diamond-cubic germanium, external pressure of 1.5 GPa | r²SCAN+rVV10 | incompressibility 82 GPa [observed: Ge (Fd-3m) at ambient pressure: bulk modulus 77 GPa (298 K)]
WZrO4 (Pc) | PET-OMat-S (machine-learned potential) | incompressibility 214 GPa